crystal  space group  case  theory  computed minimum direct energy gap [eV]
HfSn4Se10  No. 164  (0001) plane strained biaxially by +0.75%  HSE06@PBE  1.612
K2LiGaF6  No. 225  pressure: 7.5 GPa  r²SCAN  8.096